When diamond (C) (+1.8% [110]/[001] shear strain) is calculated with PBE+D3(BJ), the strain energy per atom is 3.293 meV atom⁻¹ and the shear stress is 10.22 GPa.
When Ruddlesden-Popper Sr2TiO4 [I4/mmm] (-2% biaxial strain in the (110) plane) is calculated with rigid-ion Morse (force field), the strain energy per atom is 9.554 meV atom⁻¹ and the half-trace of the in-plane stress tensor (compression negative) is -5.738 GPa.
When Ba$_{2}$TiSnO$_{6}$ [P4/mmm, No. 123] (-2.25% equibiaxial strain in (001)) is calculated with DFT (LDA), the strain energy per atom is 16.39 meV atom⁻¹ and the half-trace of the in-plane stress tensor (compression negative) is -9.483 GPa.
When zinc-blende CdTe [F-43m] (-1% uniaxial strain along [111]) is calculated with bond-order (force field), the strain energy per atom is 0.536 meV atom⁻¹ and the σ (uniaxial, tension positive) is -0.501 GPa.
When HfZr$_{2}$NbO$_{8}$ [P-4m2, No. 115] (ε$_{biax}$ = +1.5% in the (001) plane, all other strains zero) is calculated with PET-OMAD-S (machine-learned potential), the strain energy per atom is 9.258 meV atom⁻¹ and the half-trace of the in-plane stress tensor (compression negative) is 8.725 GPa.
When wurtzite AlN (+2.4% [0001]/[1-100] shear strain) is calculated with r2SCAN+D3(BJ)-ATM, the strain energy per atom is 2.296 meV atom⁻¹ and the shear stress is 2.967 GPa.
We ran EAM (force field) on AgAl3 [Cmmm] (+0.8% uniaxial strain along [010]) and found that its strain energy per atom is 0.189 meV atom⁻¹ and its σ (uniaxial, tension positive) is 0.434 GPa.
When R8 Ge [R-3] (+3% biaxial strain in the (0001) plane) is calculated with PET-OMAD-S (machine-learned potential), the strain energy per atom is 12.70 meV atom⁻¹ and the half-trace of the in-plane stress tensor (compression negative) is 3.046 GPa.